Calculated properties

HSE run on BaYb2NiO5 [Immm] (remark: 4f moments left out) finished: highest spin magnetic moment among all atomic sites = 1.700 μ_B
GGA-PBEsol run on VCoSb [F-43m], spins up-up-down-down finished: highest spin magnetic moment among all atomic sites = 1.005 μ_B, E − E(FM start) = 52.51 meV per V atom, density of electronic states g(E) within roughly 0.4 eV on either side of the Fermi level = 1.286 states/eV per atom
PBEsol+U run on BaPbMnO4 [I4mm] finished: highest spin magnetic moment among all atomic sites = 3.011 μ_B
HSE run on cubic In2MnZnF6 [Fm-3m], -2% axial strain in the [110] direction finished: highest spin magnetic moment among all atomic sites = 4.441 μ_B
LDA+U+SOC run on americium(III) oxybromide, 2D sheet, under an in-plane biaxial strain of +1.5% finished: highest spin magnetic moment among all atomic sites = 5.696 μ_B, largest orbital moment magnitude on any atom = 1.703 μ_B
r²SCAN run on MgLa2VO6 [R-3] finished: highest spin magnetic moment among all atomic sites = 0.941 μ_B
sX-LDA run on rhombohedral GdAlH6 [R-3m] finished: highest spin magnetic moment among all atomic sites = 6.885 μ_B
WC run on trigonal PbCo2F6 [P-31m] finished: highest spin magnetic moment among all atomic sites = 2.674 μ_B
r2SCAN-L run on rhombohedral FeCuSbAsO6 [R3] finished: highest spin magnetic moment among all atomic sites = 1.715 μ_B
HSE run on murdochite-type Mg6MnO8, -0.5% axial strain in the [001] direction finished: highest spin magnetic moment among all atomic sites = 2.977 μ_B
HSE run on rhombohedral TbAgS2 [R-3m] finished: highest spin magnetic moment among all atomic sites = 5.891 μ_B
HSE run on orthorhombic CrFI2 [Immm] finished: highest spin magnetic moment among all atomic sites = 3.073 μ_B
GGA-PBEsol run on rhombohedral RbNdS2 [R-3m], sheared by +1.5% between the [0001] and [11-20] axes finished: highest spin magnetic moment among all atomic sites = 2.889 μ_B, energy relative to the unstrained structure = 0.523 meV per atom, shear stress σs = 0.368 GPa
revTPSS run on tetragonal potassium pentachlorooxomolybdate(V) [I4mm], -3% uniaxial deformation along [100], cell otherwise fixed finished: highest spin magnetic moment among all atomic sites = 0.000 μ_B
GGA-PBEsol run on Hf4Fe4Cu2Rh2AlIn3 [Fmm2], +1% biaxial strain in the (001) plane (remark: doubtful) finished: highest spin magnetic moment among all atomic sites = 1.192 μ_B
optB88-vdW run on orthorhombic La3FeO6 [Cmc2_1], spins antiparallel between neighbouring (001) planes finished: highest spin magnetic moment among all atomic sites = 3.820 μ_B